crystal & space group & theory & lowest ω$_{opt}$(Γ) (< 0 if imaginary) [cm-1] \\
\hline
AuGaSe$_2$ & I-42m & PET-OMAD-S (machine-learned potential) & 45.09 \\